First-principles data

Ni$_8$Al$_2$Sn (space group C2/m, #12) was studied in r2SCAN, where its avg. Bader charge (Ni) equals -0.55 e, its avg. Bader charge (Al) equals 1.96 e and its avg. Bader charge (Sn) equals 0.51 e.
Hf$_2$BSe (space group R$\bar{3}$m, #166) was studied in r2SCAN, where its principal EFG component V$_{zz}$ at the Hf site equals 5.61 ×10²¹ V/m², its Hf-site field-gradient asymmetry parameter equals 0.00, its unsigned quadrupole coupling constant (QCC) of Hf equals 457 MHz, its highest pure quadrupole resonance frequency of hafnium equals 97.9 MHz, its principal EFG component V$_{zz}$ at the B site equals 0.08 ×10²¹ V/m² and its B-site field-gradient asymmetry parameter equals 0.00.
C$_6$H$_8$N$_2$O (space group P2$_1$/c, #14) was studied in r2SCAN, where its r²SCAN bandgap excluding SOC equals 3.46 eV.
Within r²SCAN+rVV10, GdPoAt (space group Pmmn) is found to have an intralayer electron effective mass of 1.0 m₀, an electron DOS mass m$_{de}$ of 1.9 m₀, a CB effective density of states at 300 K of 6.6e+19 per cm³, an energy separation to the next conduction band of the same spin of 0.00 eV, an effective hole mass of 0.56 m₀ and a hole eff. mass (in-plane) of 0.37 m₀.
Within r2SCAN, α-Cu$_3$(AsO$_4$)$_2$ (space group P2$_1$/c, #14) is found to have a net magnetization of 0.00 Bohr magnetons per atom.
Nb$_2$PdS$_6$ (space group C2/m, #12) was studied in r²SCAN+rVV10, where its avg. Bader charge (Pd) equals 0.30 e, its avg. Bader charge (Nb) equals 1.94 e and its avg. Bader charge (S) equals -0.70 e.
Pd$_3$Au$_2$Zn$_4$ (space group C2/m, #12) was studied in r2SCAN, where its Pd 4d partial density of states at the Fermi level per eV per Pd atom equals 0.19, its Au 5d partial density of states at the Fermi level per eV per Au atom equals 0.057 and its Zn 3d partial density of states at the Fermi level per eV per Zn atom equals 0.007.
Within r²SCAN+rVV10, CsTiP$_2$S$_8$ (space group Cc, #9) is found to have a cesium 5p occupation number per atom of 6.0, a DOS-weighted average of E − E$_{VBM}$ over occupied Cs 5p states of -7.32 eV, a titanium 3d occupation number per atom of 2.6, a DOS-weighted average of E − E$_{VBM}$ over occupied Ti 3d states of -2.39 eV, a phosphorus 3p occupation number per atom of 2.8 and a sulfur 3p occupation number per atom of 4.5.
Within r2SCAN, Y$_2$PdZn$_3$Al$_4$ (space group P$\bar{4}$m2, #115) (remark: metallic, and in good metals electrons carry most of the heat) is found to have a B/G ratio of 2.11, a v$_l$ of 5.29 km s⁻¹, a shear sound velocity of 2.86 km s⁻¹, an average speed of sound of 3.19 km s⁻¹, a Debye temperature (Θ$_D$) of 360 K and an amorphous limit of the lattice thermal conductivity of 0.88 W/m·K.
Cu$_6$AgAu$_5$ (space group Cmmm, #65) was studied in r2SCAN, where its interband imaginary permittivity ε″ at 3 eV equals 6.7 and its interband imaginary permittivity ε″ at 5 eV equals 4.7.
Within r2SCAN, TiSbS$_2$ (space group C2/c, #15) is found to have an interband imaginary permittivity ε″ at 3 eV of 6.6 and an interband imaginary permittivity ε″ at 5 eV of 8.0.
Sc$_2$GaN (space group R$\bar{3}$m, #166) was studied in r2SCAN, where its Sc 3d partial density of states at the Fermi level per eV per Sc atom equals 0.69, its Ga 4s partial density of states at the Fermi level per eV per Ga atom equals 0.028, its Ga 4p partial density of states at the Fermi level per eV per Ga atom equals 0.34 and its N 2p partial density of states at the Fermi level per eV per N atom equals 0.036.
AgVS$_2$ (space group P6$_3$/mmc, #194) was studied in HSE06, where its calculated minimum vertical gap between the valence and conduction bands equals 0.15 eV.
MgRu$_2$B$_2$ (space group P4/mbm, #127) was studied in r2SCAN, where its bulk elastic modulus equals 233 GPa.
Cs$_2$KMn(CN)$_6$ (space group P2$_1$/c, #14) was studied in r2SCAN, where its mean combined spin moment of each Mn atom and the polarization it induces equals 2 μ_B.
Ho2Ru3Ge5 (space group Ibam) was studied in r2SCAN, where its bulk elastic modulus equals 151 GPa.
Within r2SCAN, Zr$_4$TiZn (space group P4/mmm, #123) is found to have an elastic constant C$_{11}$ of 134 GPa, an elastic constant C$_{12}$ of 79.4 GPa, an elastic constant C$_{13}$ of 81.8 GPa, an elastic constant C$_{33}$ of 119 GPa, an elastic constant C$_{44}$ of 57.5 GPa and an elastic constant C$_{66}$ of 31.4 GPa.
Na$_2$UO$_4$ (space group Pccn, #56) was studied in r2SCAN, where its energy spacing of the two uppermost valence bands equals 0.00 eV.
Within r2SCAN, Ta5Al3C (space group P63/mcm) is found to have an interband imaginary permittivity ε″ at 0.5 eV of 63, an interband imaginary permittivity ε″ at 0.75 eV of 48, an interband imaginary permittivity ε″ at 1 eV of 35, an interband imaginary permittivity ε″ at 1.25 eV of 33, an interband imaginary permittivity ε″ at 1.5 eV of 26 and an interband imaginary permittivity ε″ at 2 eV of 24.
YbMn2As2 (space group P-3m1) was studied in r2SCAN, where its Yb 5d partial density of states at the Fermi level per eV per Yb atom equals 0.14, its Yb 4f partial density of states at the Fermi level per eV per Yb atom equals 0.28, its Mn 3d partial density of states at the Fermi level per eV per Mn atom equals 0.14, its As 4s partial density of states at the Fermi level per eV per As atom equals 0.001 and its As 4p partial density of states at the Fermi level per eV per As atom equals 0.030.
CuAl$_2$O$_4$ (space group Cm, #8) was studied in r²SCAN+U, where its nearest-neighbour Al–O distance equals 1.78 Å and its nearest-neighbour Cu–O distance equals 1.84 Å.
Within HSE06, NbMoBr$_6$Cl$_4$ (space group P1, #1) is found to have a largest sphere-integrated Mo moment magnitude of 0.66 μ_B.
Within r2SCAN, Rh$_2$WIn (space group P4/mmm, #123) is found to have a shear modulus of 107 GPa, a tensile modulus of 276 GPa, a Poisson's coefficient ν of 0.29, a crystal density of 13.5 g cm⁻³, a bulk modulus of elasticity of 221 GPa and a universal anisotropy index A^U of 0.33.
Within r²SCAN + SOC, Cs$_2$PtSe$_2$ (space group Immm, #71) is found to have a spin splitting ΔE$_{VB}$ of 0.00 meV, a VB spin-splitting coefficient α of 0.00 eV Å, a conduction-band spin splitting Δ$_c$ of 0.00 meV and a spin-splitting strength α in the conduction band of 0.00 eV Å.
Within r2SCAN, Ba$_2$IrIn$_6$ (space group P$\bar{3}$m1, #164) is found to have an unsigned quadrupole coupling constant (QCC) of In of 295 MHz and a highest pure quadrupole resonance frequency of indium of 49.1 MHz.
Within r2SCAN, ScAm6O12 (space group R-3) (remark: metallic, and in good metals electrons carry most of the heat) is found to have a B/G ratio of 2.49, a v$_l$ of 4.86 km s⁻¹, a shear sound velocity of 2.48 km s⁻¹, an average speed of sound of 2.78 km s⁻¹, a Debye temperature (Θ$_D$) of 341 K and an amorphous limit of the lattice thermal conductivity of 0.93 W/m·K.
Within r2SCAN, PdSi$_3$P$_4$ (space group I$\bar{4}$2m, #121) is found to have a convex hull distance ΔE$_{hull}$ of 39 meV per atom, a cohesive energy per atom of 4.21 eV atom⁻¹ and a crystal density of 3.58 g cm⁻³.
TiTaTe$_4$ (space group P2/m, #10) was studied in r²SCAN+rVV10, where its unsigned quadrupole coupling constant (QCC) of Ta equals 1385 MHz and its highest pure quadrupole resonance frequency of tantalum equals 296 MHz.
Within r2SCAN, BaZn$_3$(CO$_3$)$_4$ (space group R32, #155) is found to have a bulk elastic modulus of 110 GPa.
La$_5$Y$_2$In (space group Fmm2, #42) was studied in r2SCAN, where its principal EFG component V$_{zz}$ at the Y site equals 4.28 ×10²¹ V/m², its Y-site field-gradient asymmetry parameter equals 0.08, its principal EFG component V$_{zz}$ at the In site equals -1.95 ×10²¹ V/m², its In-site field-gradient asymmetry parameter equals 1, its unsigned quadrupole coupling constant (QCC) of In equals 36.3 MHz and its highest pure quadrupole resonance frequency of indium equals 5.54 MHz.
Within r²SCAN+rVV10, double perovskite Cs$_2$KScCl$_6$ is found to have a highest pure quadrupole resonance frequency of chlorine of 4.17 MHz.
PbC$_{12}$N$_4$H$_{10}$Br$_2$ (space group P$\bar{1}$, #2) was studied in r²SCAN+rVV10, where its elastic constant C$_{11}$ equals 12.7 GPa, its elastic constant C$_{12}$ equals 6.0 GPa, its elastic constant C$_{13}$ equals 5.3 GPa, its elastic constant C$_{22}$ equals 46.9 GPa, its elastic constant C$_{23}$ equals 21.1 GPa and its elastic constant C$_{33}$ equals 15.6 GPa.